With r2SCAN meta-GGA, we obtain for RaGeTeO6 (P-6c2) a valence-band separation Ev1 − Ev2 of 0.10 eV.